magnesium lanthanum tantalum oxide (Mg2LaTaO6) (No. 148) (under uniaxial strain of +3% in the [11-20] direction) was studied in LDA, where its computed lowest direct bandgap equals 4.078 eV.
Within evGW@r2SCAN, rubidium scandium telluride (RbScTe2) (No. 194) is found to have a computed lowest direct bandgap of 3.277 eV.
Within evGW0@r2SCAN, Hg2Zn6SeSTe6 (No. 8) is found to have a computed lowest direct bandgap of 1.133 eV.
Within LDA, strontium barium titanium oxide (SrBa3Ti4O12) (No. 38) is found to have a computed lowest direct bandgap of 1.725 eV.
C11H17NO3 (P1) was studied in evGW@r2SCAN, where its computed lowest direct bandgap equals 8.584 eV.
Within HSEsol, carbon dioxide-I (under 0.5 GPa) is found to have a computed lowest direct bandgap of 8.545 eV.
Bi3S3O2 (No. 139) (under 1 GPa) was studied in HSE06+D3, where its computed lowest direct bandgap equals 0.745 eV.
Within HSE06, cadmium metaborate (CdB2O4) (No. 87) (under uniaxial strain of -3.6% in the [001] direction) is found to have a computed lowest direct bandgap of 5.130 eV, a harmonic mean of the directional hole effective masses of 1.499 m_0, an energy relative to the unstrained structure of 17.93 meV/atom and a uniaxial stress σ (positive in tension) of -14.68 GPa.
Within r2SCANh, Ga3AlPAs3 (No. 25) (under uniaxial strain of +1.5% in the [100] direction) is found to have a computed lowest direct bandgap of 1.954 eV.
ScGa3C3 (P63/mmc) was studied in evGW0@r2SCAN, where its computed lowest direct bandgap equals 2.615 eV.
Within mBEEF, anatase (titanium(IV) oxide) (+3.38% [001]/[100] shear strain) is found to have a computed lowest direct bandgap of 2.927 eV. Experiment gives unstrained TiO2 (anatase, I41/amd) a smallest direct gap of 3.5 eV.
BaSrSnS4 (P21/m) was studied in MS1, where its computed lowest direct bandgap equals 2.871 eV.
C10H6O6 (No. 15) (under 1.5 GPa) was studied in r2SCAN+D4, where its computed lowest direct bandgap equals 2.429 eV.
BaSeCl (No. 12) (at the lattice parameters of BaSCl) was studied in PBEsol, where its computed lowest direct bandgap equals 1.824 eV.
Ba2LaSbO6 (No. 148) was studied in LDA, where its computed lowest direct bandgap equals 4.029 eV.
La4Cu4O4SSe3 (No. 99) (under uniaxial strain of -0.8% in the [110] direction) was studied in GW (G₀W₀@HSE06), where its computed lowest direct bandgap equals 2.822 eV.